Task: estimate the r²SCAN+rVV10 on r²SCAN geometries result for a single Rh impurity atom in H-free SiOC glass with 9% C (q = +2, midgap Fermi level, mean over the most stable site in each supercell) (remark: not checked against measurements; the glass is a bond-switching model).
Answer: solution energy (against bulk Rh) 5.63 eV and solution energy (against a free Rh atom) -0.16 eV